DFT results

crystal & space group & case & theory & remark & ballistic conductance per unit width G/W [G₀/nm] & Sharvin conductance per unit area [×10¹⁵ S/m²] & (G$_{bal}$/A)/(G$_{bal}$/A)_bulk & ratio of electrical conductivity to that of the bulk for a common constant relaxation time & percentage of ballistic conductance from the spin channel that dominates transport [%] \\
\hline
Ti & No. 194 & isolated 1.11 nm thick (10$\bar{1}$1) slab, 10-atomic-layer slab, Ti termination on both sides, each cut 0.37 Å above the adjacent layer, 300 K, current ∥ [1$\bar{2}$10] & RPBE on rescaled r2SCAN geometries & not checked against measurements; functionals differ widely on its moments & 7.74 & 0.532 & 0.858 & 0.581 & 50 \\